Calculated properties

Calculations on non-polar orthorhombic (Pbcn) HfO2 with La on 12.5% of the cation sites and compensating vacancies on 3.12% of the O sites, with the dopants filling adjacent cation planes in turn, normal to the polar phase's c axis (stress-free, Hf28La4O62 cell) with r2SCAN+rVV10 yield an effective number of nearest neighbors of La of 6.4, an average bond length of La of 2.422 Å, an effective number of nearest neighbors of Hf of 5.8, an average bond length of Hf of 2.086 Å, an effective number of nearest neighbors of O of 2.8 and an average bond length of O of 2.102 Å.

Calculations on HfO2 in the centrosymmetric orthorhombic Pbcn structure with lanthanum and yttrium substituting for 3.12% and 3.12% of the cations, respectively, and charge-balancing vacancies at 1.56% of the oxygen positions (stress-free, one quasi-random Hf30LaYO63 cell) with r2SCAN+rVV10 yield an effective number of nearest neighbors of La of 5.5, an average bond length of La of 2.375 Å, an effective number of nearest neighbors of Hf of 5.7, an average bond length of Hf of 2.078 Å, an effective number of nearest neighbors of Y of 5.8 and an average bond length of Y of 2.235 Å.

Calculations on perovskite SrHfO3 with 1 Hf replaced by Zn and 2 Sr by La in a supercell of 8 formula units (lowest arrangement found, stress-free, space group P1) with r2SCAN+rVV10 (remark: not checked against measurements) yield an effective number of neighbours coordinating lanthanum of 7.5, a maximum displacement of lanthanum atoms from their ideal sites of 0.35 Å, an average Hf bond length of 2.077 Å, a shortest Hf–X bond (X = any bonded atom) of 2.011 Å, an effective number of neighbours coordinating hafnium of 6 and a maximum displacement of hafnium atoms from their ideal sites of 0.03 Å.

Calculations on monoclinic (P21/c) Hf0.5Zr0.5O2 with La on 6.25% of the cation sites and Ta on 6.25% of the cation sites (clamped to the polar phase's (001) plane at +2% biaxial strain, in its own lowest orientation, one quasi-random Hf14Zr14La2Ta2O64 cell) with r2SCAN+rVV10 yield an effective number of nearest neighbors of La of 6.6, an average bond length of La of 2.355 Å, an effective number of nearest neighbors of Hf of 6.5, an average bond length of Hf of 2.124 Å, an effective number of nearest neighbors of Zr of 6.6 and an average bond length of Zr of 2.141 Å.